transition-state theory on HSE06-D3(BJ)//r²SCAN+rVV10 run on amorphous Si3N4 with 4.3×10¹⁴ cm⁻² NH2 and 4.3×10¹⁴ cm⁻² NH, reaction C4H11O3Si* + H2O → Si(nBu)(OH)3 + OH* at a full inhibitor layer of butyltrihydroxysilane (bound by Si(nBu)(OH)3 + NH2* → SiC4H11O3* + NH3; 3.4 per nm²), 1.16 nm² surface unit cell, gas-phase pressure of 10 Pa (remark: r2SCAN+rVV10 missed its lab check on layers' densities and losses; its edge-sharing tetrahedra may be unusually reactive; one patch of a glass that a learned potential made; the slab has a lower form) finished: Arrhenius activation energy of the reaction from the adsorbed state (250 °C) = 1.84 eV, log10 of the rate constant of the reaction from the adsorbed state in s⁻¹ (250 °C) = -5.9, log10 of the reverse rate constant in s⁻¹ (250 °C) = 0.1, Arrhenius activation energy of desorption of the gaseous product (250 °C) = 1.13 eV, log10 of the rate constant of desorption of the gaseous product in s⁻¹ (250 °C) = 9.1, log10 of the reaction probability per collision (250 °C) = -18.8
transition-state theory on r²SCAN+rVV10 run on amorphous SiO2 with 4.1 OH/nm², reaction [C6H5O]* + Ru(EtCp)2 → EtCp* + [C6H5O]Ru(EtCp) (Ru(EtCp)2 = bis(ethylcyclopentadienyl)ruthenium) at a full inhibitor layer of phenol (bound by phenol + OH* → C6H5O* + H2O; 4.1 per nm²), less one molecule per cell,, 1.45 nm² surface unit cell, gas-phase pressure of 10 Pa (remark: not checked against measurements; from a constrained structure, not a true saddle; one patch of a glass that a learned potential made; the slab has a lower form; with estimated vibrations) finished: Arrhenius activation energy of the reaction from the adsorbed state (250 °C) = 4.65 eV, log10 of the prefactor of the reaction from the adsorbed state in s⁻¹ (250 °C) = 11.1, log10 of the rate constant of the reaction from the adsorbed state in s⁻¹ (250 °C) = -33.7, log10 of the reaction probability per collision (250 °C) = -44.3
transition-state theory on r²SCAN+rVV10 run on amorphous HfO2 with 6.7 OH/nm², reaction [C6H6O3P]* + HfCl4 → Cl* + [C6H6O3P]HfCl3* at a full inhibitor layer of phenylphosphonic acid (bound by PhPO3H2 + OH* → PC6H5O3* + H* + H2O; 3.3 per nm²), 1.19 nm² surface unit cell, gas-phase pressure of 10 Pa (remark: not checked against measurements; from a constrained structure, not a true saddle; one patch of a glass that a learned potential made; the top may be a constrained point on the way into the layer; the top of the way in, as none of the reaction's own was located; with estimated vibrations) finished: Arrhenius activation energy of the reaction from the adsorbed state (250 °C) = 0.64 eV, log10 of the prefactor of the reaction from the adsorbed state in s⁻¹ (250 °C) = 13.5, log10 of the rate constant of the reaction from the adsorbed state in s⁻¹ (250 °C) = 7.3, log10 of the forward rate per site in s⁻¹, ignoring the reverse reaction (250 °C) = 3.1
transition-state theory on r²SCAN+rVV10 run on W(110) (clean surface), reaction Hf(MeCp)2Me2 → C14H19Hf* + H* (by C-H scission; Hf(MeCp)2Me2 = dimethylbis(methylcyclopentadienyl)hafnium) at a full inhibitor layer of acetylacetone (enol) (bound by Hacac → C5H7O2* + ½ H2; 2.7 per nm²), less one molecule per cell,, 1.48 nm² surface unit cell, gas-phase pressure of 10 Pa (remark: not checked against measurements; with estimated vibrations) finished: Arrhenius activation energy of the reaction from the adsorbed state (250 °C) = 0.96 eV, log10 of the prefactor of the reaction from the adsorbed state in s⁻¹ (250 °C) = 13.1, log10 of the rate constant of the reaction from the adsorbed state in s⁻¹ (250 °C) = 3.9, log10 of the reverse rate constant in s⁻¹ (250 °C) = 2.2, log10 of the reaction probability per collision (250 °C) = 0.0
transition-state theory on r²SCAN+rVV10 run on bare Ru(0001), reaction Ru(tmm)(CO)3 → C7H5O3Ru* + H* (by C-H scission; Ru(tmm)(CO)3 = tricarbonyl(trimethylenemethane)ruthenium) at a full inhibitor layer of p-toluidine (bound by toluidine → C7H8N* + ½ H2; 1.9 per nm²), 1.57 nm² cell, gas at 10 Pa (remark: not checked against measurements; the inhibitors move aside, over an unknown barrier; with estimated vibrations) finished: Arrhenius activation energy of the reaction from the adsorbed state (250 °C) = 1.18 eV, log10 of the prefactor of the reaction from the adsorbed state in s⁻¹ (250 °C) = 12.5, log10 of the rate constant of the reaction from the adsorbed state in s⁻¹ (250 °C) = 1.1, log10 of the reaction probability per collision (250 °C) = -11.8
transition-state theory on r²SCAN+rVV10 run on bare Cu(111), reaction Ru(EtCp)2 → C14H17Ru* + H* (by C-H scission; Ru(EtCp)2 = bis(ethylcyclopentadienyl)ruthenium) at a full inhibitor layer of octylphosphonic acid (bound by OctPO3H2 → PC8H18O3* + ½ H2; 5.4 per nm²), less one molecule per cell,, 1.48 nm² cell, gas at 10 Pa (remark: not checked against measurements; from a constrained structure, not a true saddle; the inhibitors move aside, over an unknown barrier; the reference layer relaxed to a lower form; with estimated vibrations) finished: Arrhenius activation energy of the reaction from the adsorbed state (250 °C) = 3.37 eV, log10 of the prefactor of the reaction from the adsorbed state in s⁻¹ (250 °C) = 13.9, log10 of the rate constant of the reaction from the adsorbed state in s⁻¹ (250 °C) = -18.6, log10 of the reaction probability per collision (250 °C) = -33.0
transition-state theory on optB88-vdW//r²SCAN+rVV10 run on clean TiN (100) facet, reaction TiI4 → TiI3* + I* at a full inhibitor layer of butanethiol (bound by BuSH → C4H9S* + ½ H2; 5.6 per nm²), less one molecule per cell,, 1.78 nm² surface unit cell, gas-phase pressure of 10 Pa (remark: not checked against measurements; the inhibitors move aside, over an unknown barrier; the reference layer relaxed to a lower form; with estimated vibrations) finished: Arrhenius activation energy of the reaction from the adsorbed state (400 °C) = 1.41 eV, log10 of the rate constant of the reaction from the adsorbed state in s⁻¹ (400 °C) = 1.7, log10 of the reverse rate constant in s⁻¹ (400 °C) = 8.5, log10 of the forward rate per site in s⁻¹, ignoring the reverse reaction (400 °C) = -7.3
transition-state theory on HSE06-D3(BJ)//r²SCAN+rVV10 run on model of the native oxide film on cobalt, wurtzite CoO(0001) with bridging OH at a surface density of 5.7 nm⁻², reaction O-H* + HfCl4 → O-HfCl3* + HCl at a full inhibitor layer of (dimethylamino)trimethylsilane (bound by SiMe3(NMe2) + H* → SiC3H9* + C2H7N; 2.8 per nm²), less one molecule per cell,, 1.40 nm² surface unit cell, gas-phase pressure of 10 Pa (remark: not checked against measurements; from a constrained structure, not a true saddle; the products lie above the transition state; with estimated vibrations) finished: Arrhenius activation energy of the reaction from the adsorbed state (250 °C) = 1.00 eV, log10 of the rate constant of the reaction from the adsorbed state in s⁻¹ (250 °C) = 3.5, log10 of the reaction probability per collision (250 °C) = 0.0
transition-state theory on rev-vdW-DF2//r²SCAN+rVV10 run on amorphous WO3 with 4.1 OH per nm² (a model of tungsten's native oxide), carrying the product of O-H* + Ru(acac)3 → O-Ru(acac)2* + Hacac, reaction Ru(acac)2* + H2 → RuH(acac)* + Hacac, 1.46 nm² surface unit cell, gas-phase pressure of 10 Pa (remark: not checked against measurements; an approximate top, which may be no true saddle; an unconfirmed saddle; one patch of a glass that a learned potential made; the precursor's own reaction is doubtful; with estimated vibrations) finished: Arrhenius activation energy of the reaction from the adsorbed state (250 °C) = 1.48 eV, log10 of the rate constant of the reaction from the adsorbed state in s⁻¹ (250 °C) = -2.8, log10 of the reverse rate constant in s⁻¹ (250 °C) = 8.4, log10 of the reaction probability per collision (250 °C) = -16.2
transition-state theory on HSE06-D3(BJ)//r²SCAN+rVV10 run on OH-covered Cu2O(100) (5.6 bridging OH per nm²), a model for native Cu oxide, reaction O-H* + HfCl4 → O-HfCl3* + HCl at a full inhibitor layer of ethanol (bound by EtOH + OH* → C2H5O* + H2O; 5.6 per nm²), less one molecule per cell,, 1.43 nm² surface unit cell, gas-phase pressure of 10 Pa (remark: not checked against measurements; with estimated vibrations) finished: Arrhenius activation energy of the reaction from the adsorbed state (250 °C) = 0.88 eV, log10 of the reverse rate constant in s⁻¹ (250 °C) = 9.1, log10 of the reaction probability per collision (250 °C) = -2.2
transition-state theory on HSE06-D3(BJ)//r²SCAN+rVV10 run on a-MoO3 with 4.1 OH/nm² (Mo native oxide model), reaction Ru(PhEt)(Et-chd) → Ru(PhEt)* + Et-chd (Ru(PhEt)(Et-chd) = (1-ethyl-1,4-cyclohexadiene)(ethylbenzene)ruthenium), 1.46 nm² surface unit cell, gas-phase pressure of 10 Pa (remark: r2SCAN+rVV10 missed its lab check on sticking probabilities; a lower path may exist; an upper limit; from a constrained structure, not a true saddle; its electronic state is in doubt; one patch of a glass that a learned potential made; with estimated vibrations) finished: Arrhenius activation energy of the reaction from the adsorbed state (250 °C) = 1.03 eV, log10 of the rate constant of the reaction from the adsorbed state in s⁻¹ (250 °C) = 3.2, log10 of the reaction probability per collision (250 °C) = 0.0
transition-state theory on optB88-vdW//r²SCAN+rVV10 run on Ru(0001) surface covered by disordered RuO2 with 3.8 OH/nm² (Ru native-oxide model), reaction RuCpEt(CO)2 → C9H9O2Ru* + H* (by C-H scission; RuCpEt(CO)2 = dicarbonyl(cyclopentadienyl)(ethyl)ruthenium), 1.57 nm² surface unit cell, gas-phase pressure of 10 Pa (remark: r2SCAN+rVV10 missed its lab check on sticking probabilities; its electronic state is in doubt; one patch of a glass that a learned potential made) finished: Arrhenius activation energy of the reaction from the adsorbed state (250 °C) = 0.51 eV, log10 of the rate constant of the reaction from the adsorbed state in s⁻¹ (250 °C) = 8.1, log10 of the reverse rate constant in s⁻¹ (250 °C) = 3.2, log10 of the forward rate per site in s⁻¹, ignoring the reverse reaction (250 °C) = 3.5